Computed values

Crystal	Symmetry	Theory	Elastic constant C44 [GPa]	Poisson's ratio (Hill average)	Vickers hardness (empirical estimate) [GPa]	Longitudinal speed of sound in a polycrystal [km/s]	Transverse speed of sound in a polycrystal [km/s]	Elastic Debye temperature [K]
Ge3C	P63mc, no. 186	GFN1-xTB (tight binding)	35.59	0.350	4.772	5.166	2.480	313.5